Calculations on the 30° basal-plane Shockley partial in hexagonal SiC (P6₃mc) (4H polytype, Burgers vector 1/3⟨1-100⟩, line along ⟨11-20⟩, glide plane (0001), core structure: shuffle set, without the glide set's core column, dipole array with cores 17 Å apart) with dielectric-dependent r2SCAN hybrid on r2SCAN geometries (remark: the same calculation in r2SCAN missed its lab check; the cell has little or no gap, so it may not be converged; the structures' cores lie at unlike spacings) yield a core energy relative to the lowest-energy core structure in r2SCAN, average of the C and Si cores of 0.907 eV/Å.